Hg2SSe (Pmmn) by PBEsol => formation enthalpy -0.1 eV atom⁻¹
Ti2NbVO8 (Pmmm, no. 47) by r2SCAN => formation enthalpy -3.1 eV atom⁻¹
RbRhS2 (R3m, no. 160) by HSEsol+SOC => volume 20 Å³ per atom
AlGa4NP4 (R3m, no. 160), -4.5% biaxial strain in (0001), no Poisson relaxation by GFN1-xTB (tight binding) => strain energy Es 51.75 meV per atom, avg. in-plane stress (+ = tension) -9.993 GPa
NaBaCdBi (F-43m) by RPA@r2SCAN => formation enthalpy -0.6 eV atom⁻¹
Nb4W (I4/m, no. 87) by TM => calculated E_gap 0.0 eV
Au2PdSn4 (R-3m, no. 166) by r2SCAN => calculated E_gap 0.0 eV
Ni8PdAuSn2 (P-1, no. 2), under 7.5 GPa pressure by r2SCAN => a-axis length 4.465 Å, b 5.914 Å, lattice parameter c 6.435 Å, crystallographic density Dx 11.25 g cm⁻³, mean NN distance 2.533 Å, shortest Au–neighbor distance in the first coordination shell 2.561 Å